Calculated properties

## Sr<sub>2</sub>CoNbO<sub>6</sub> (Fm-3m)
HSE06 results
theoretical direct gap E<sub>g</sub>^dir: 3.81 eV

## NaBeP (P-6m2)
HSEsol results
magnetization M: 0.0 μB/atom

## Cu<sub>4</sub>TiS<sub>4</sub> (Cmc2<sub>1</sub>)
PBE results
atomic volume: 18 Å^3/atom

## LaYCo10 (P6/mmm)
r²SCAN results
maximum on-site magnetic moment: 1.88 μ_B
saturation magnetisation μ_0M_s: 1.08 T
absolute spin polarisation at the Fermi level: 64 %

## LiMg<sub>2</sub>AlTe<sub>4</sub> (Pc)
HSEsol results
theoretical direct gap E<sub>g</sub>^dir: 3.05 eV
D<sub>calc</sub>: 3.96 g/cm³

## Zr<sub>4</sub>CoP (P4/mcc)
r²SCAN results
remark: the magnetic order is undecided
maximum on-site magnetic moment: 0.28 μ_B
saturation magnetisation μ_0M_s: 0.01 T
absolute spin polarisation at the Fermi level: 1 %
energy gain of the FM state over the most stable alternative spin configuration: 2 meV per magnetic atom

## CsSb<sub>2</sub> (C2/m)
HSE06 results
theoretical bandgap: 1.1 eV

## Pb<sub>2</sub>MgF<sub>6</sub> (P3m1)
HSE06 results
theoretical direct gap E<sub>g</sub>^dir: 6.35 eV

## Rb<sub>2</sub>BaCaBr<sub>6</sub> (P2<sub>1</sub>/c)
r²SCAN+rVV10 results
magnetization M: 0.0 μB/atom

## CeNi<sub>2</sub>B<sub>2</sub>C (I4/mmm)
r²SCAN results
rigidity modulus: 67 GPa
Young modulus: 179 GPa

## rhombohedral KNbO<sub>3</sub>
r²SCAN results
D<sub>calc</sub>: 4.59 g/cm³
cohesive energy of the solid: 5.94 eV per atom
measured: KNbO3 (orthorhombic, Amm2): density 4.617 g/cm³

## GdFeNi<sub>4</sub>Si<sub>3</sub> (P4/mmm)
r²SCAN results
maximum on-site magnetic moment: 7.11 μ_B
saturation magnetisation μ_0M_s: 1.09 T
absolute spin polarisation at the Fermi level: 5 %
energy gain of the FM state over the most stable alternative spin configuration: 26 meV per magnetic atom

## tetragonal MoB
r²SCAN results
r2SCAN full-QHA average linear CTE at room temperature: 5.6 ppm/K
r²SCAN fraction of the positive part of CTE(300 K) compensated by modes with γ<sub>i</sub> < 0: 0.0 %

## SrPbO<sub>2</sub> (Cc)
r²SCAN+rVV10 results
formation energy: -2.1 eV per atom

## Ti<sub>3</sub>Ni<sub>7</sub>Be<sub>2</sub> (R-3m)
r²SCAN results
formation energy: -0.3 eV per atom

## MnTiI<sub>4</sub> (C2/m)
r²SCAN+U+rVV10 results
atomic volume: 34 Å^3/atom

## Co<sub>2</sub>(PO<sub>4</sub>)(P<sub>2</sub>O<sub>7</sub>) (Amm2)
r²SCAN+U results
remark: the magnetic order is undecided
maximum on-site magnetic moment: 3.03 μ_B
saturation magnetisation μ_0M_s: 0.00 T
absolute spin polarisation at the Fermi level: 0.0 %
energy gain of the FM state over the most stable alternative spin configuration: -1.9 meV per magnetic atom

## Ti<sub>3</sub>Pt<sub>3</sub>Al<sub>2</sub> (P6<sub>3</sub>/mcm)
PBE results
atomic volume: 16 Å^3/atom

## CuAlGe<sub>2</sub>P<sub>4</sub> (I-4)
r²SCAN+rVV10 results
atomic volume: 19 Å^3/atom

## Li4ZrS4 (C2/m)
an optimally tuned hybrid (PBE-based) results
tuned percentage of short-range HF exchange: 34.2 %
⟨r²⟩ − ⟨r⟩² of the Wannier function used for tuning: 2.02 Å²

## Ge<sub>2</sub>VO<sub>6</sub> (P4<sub>2</sub>/mnm)
PBE results
maximum on-site magnetic moment: 0.76 μ_B
saturation magnetisation μ_0M_s: 0.00 T
energy gain of the FM state over the most stable alternative spin configuration: -19 meV per magnetic atom

## YMgPt<sub>2</sub> (Fm-3m)
r²SCAN results
atomic volume: 19 Å^3/atom

## Mn<sub>3</sub>W<sub>2</sub>Cl<sub>12</sub> (C2/m)
r²SCAN+U+rVV10 results
formation energy: -1.3 eV per atom

## Cs<sub>2</sub>V<sub>2</sub>F<sub>11</sub> (I4/mmm)
r²SCAN+U results
D<sub>calc</sub>: 3.21 g/cm³
electronic DOS g(E<sub>F</sub>): 0.72 per eV per atom